Simulation summary

## Rb2SnSeTe (P21/m)
PBEsol results
hole effective mass m_h* harmonically averaged over directions: 0.399 mₑ
median photon energy of the optical transitions: 3.244 eV

## Cs6RbKHg4P4 (Cm, No. 8)
r2SCAN results
remark: doubtful
hole effective mass m_h* harmonically averaged over directions: 1.633 mₑ

## InAl3P3Sb (Pmm2)
LDA results
remark: doubtful
hole effective mass m_h* harmonically averaged over directions: 0.241 mₑ

## Cs6TeSO8F2 (F-43m, No. 216), -1.5% isotropic strain within the (111) plane
PBEsol results
remark: doubtful
hole effective mass m_h* harmonically averaged over directions: 3.324 mₑ

## Tl2SnF2Cl4 (C2/m), -2% biaxial strain in the (001) plane
rev-vdW-DF2 results
hole effective mass m_h* harmonically averaged over directions: 0.810 mₑ
energy relative to the unstrained structure: 1.683 meV/atom
mean in-plane stress σ_∥ (positive = tensile): -0.430 GPa

## MgZn4SeTe4 (R3m, No. 160)
r2SCAN results
hole effective mass m_h* harmonically averaged over directions: 0.284 mₑ

## InGa5Al2As8 (C2, No. 5), at a pressure of 1.5 GPa
GLLB-SC results
hole effective mass m_h* harmonically averaged over directions: 0.163 mₑ

## CBr3F3Si (C2/m, No. 12)
r²SCAN+SOC results
remark: doubtful
hole effective mass m_h* harmonically averaged over directions: 2.394 mₑ